Computed values

Q: What does r²SCAN give for Au5Ag [Cmmm, orthorhombic] (uniaxially strained by +1% along [010])?
A: The volume is 17 Å³ per atom.

Q: What does PBEsol give for Au2GeS3 [Cc]?
A: The lattice constant a is 6.742 Å, the lattice constant b is 11.95 Å, the lattice constant c is 6.668 Å, the density is 7.217 g/cm³, the mean distance to the nearest neighbour is 2.278 Å and the β of the conventional cell is 105.3 °.